Calculated properties

## MgZr3N (space group Pm-3m), neutral Mg vacancy, 35-atom cell
DFT-r2SCAN results
D(E) averaged from about 0.4 eV below to about 0.4 eV above EF: 0.571 states/eV per atom

## CoH6K2Mg (space group P-3), neutral lithium in an interstitial position, 30 atoms per supercell
DFT-r2SCAN results
D(E) averaged from about 0.4 eV below to about 0.4 eV above EF: 0.238 states/eV per atom

## Au4GaLa2Si3 (space group P-4m2), neutral lanthanum-on-gold antisite defect (site 1 of 3), 30 atoms per supercell
TM results
D(E) averaged from about 0.4 eV below to about 0.4 eV above EF: 0.379 states/eV per atom

## CrRh2Sb (space group I4/mmm), Mo substituting for Cr, 1 in 8
DFT-r2SCAN results
D(E) averaged from about 0.4 eV below to about 0.4 eV above EF: 0.551 states/eV per atom
degree of spin polarisation around EF: 6.29 %
net spin magnetic moment per cell: 0.914 Bohr magnetons
maximum spin magnetic moment on a single atom: 3.535 Bohr magnetons

## CaF2-type CoSi2
HSE03 results
D(E) averaged from about 0.4 eV below to about 0.4 eV above EF: 0.294 states/eV per atom

## C5Ta2W3 (space group Cm), molybdenum substitutional on tungsten (site 2 of 2), 1/9 substitution
DFT-r2SCAN results
D(E) averaged from about 0.4 eV below to about 0.4 eV above EF: 0.482 states/eV per atom

## Se8Ti5 (space group C2/m), bromine substitutional on selenium (site 3 of 3), 1/16 substitution
DFT-r2SCAN results
D(E) averaged from about 0.4 eV below to about 0.4 eV above EF: 0.704 states/eV per atom

## NbMo3Se6Te2 (space group P1), Sb substituting for Se (site 1 of 6), 1 in 12
r2SCAN+D3(BJ) results
remark: doubtful: the average over energy may be far from the value at the Fermi level itself, and can even change the other way
D(E) averaged from about 0.4 eV below to about 0.4 eV above EF: 0.428 states/eV per atom

## FeNi2Pt (space group P4/mmm)
r2SCAN+rVV10 results
D(E) averaged from about 0.4 eV below to about 0.4 eV above EF: 0.603 states/eV per atom
degree of spin polarisation around EF: -60.19 %
maximum spin magnetic moment on a single atom: 3.376 Bohr magnetons

## TaTi2Zn6 (space group P6/mmm), neutral tantalum-on-zinc antisite defect, 27 atoms per supercell
HLE17 results
D(E) averaged from about 0.4 eV below to about 0.4 eV above EF: 0.835 states/eV per atom

## CHfTi2 (space group Cmmm), neutral titanium vacancy defect, 36 atoms per supercell
DFT-PBEsol results
D(E) averaged from about 0.4 eV below to about 0.4 eV above EF: 0.898 states/eV per atom

## Cu15Ni (space group P-6m2), neutral copper vacancy defect (site 3 of 5), 48 atoms per supercell
DFT-HSE06 results
D(E) averaged from about 0.4 eV below to about 0.4 eV above EF: 0.251 states/eV per atom

## MgIr2In (space group Fm-3m)
DFT-r2SCAN results
D(E) averaged from about 0.4 eV below to about 0.4 eV above EF: 0.320 states/eV per atom

## L12 FePd3, ruthenium substitutional on palladium, 1/24 substitution
DFT-r2SCAN results
remark: doubtful: the average over energy may be far from the value at the Fermi level itself, and can even change the other way
D(E) averaged from about 0.4 eV below to about 0.4 eV above EF: 0.731 states/eV per atom
degree of spin polarisation around EF: -39.15 %

## AgGa2Se4 (space group P-42m), neutral Se vacancy, 28-atom cell
DFT-r2SCAN results
D(E) averaged from about 0.4 eV below to about 0.4 eV above EF: 0.347 states/eV per atom

## AuGaSrZn2 (space group I4mm), neutral gallium interstitial, 25 atoms per supercell
r2SCAN+SOC results
D(E) averaged from about 0.4 eV below to about 0.4 eV above EF: 0.351 states/eV per atom